Simulation summary

formula	system	method	remark	s-orbital spin population in the atom's PAW sphere [electrons]	spin-up minus spin-down p occupancy of the atom's PAW sphere [electrons]	d-orbital spin population in the atom's PAW sphere [electrons]
a-InGaZnO4 (cooling rate 3 K/ps)	Zn atom (neighbours O at 1.84, 1.88 and 2.01 Å; nearest metal Ga at 3.13 Å; 2.01 Å from the defect) at an O vacancy (charge +1; the missing O was bonded to 1 In, 1 Ga and 1 Zn; nearest metals In at 2.0 Å, Zn at 2.0 Å, Ga at 2.6 Å, Ga at 3.2 Å and In at 3.8 Å)	HSE06 on r2SCAN geometries	a learned potential made the glass; it may ionize in a larger cell; this form is never the stable one in HSE06	0.009	0.011	0.005